1. NaBa3SbO6 (R-3c): r²SCAN, harmonic mean force constant of Sb by r2SCAN 538 N/m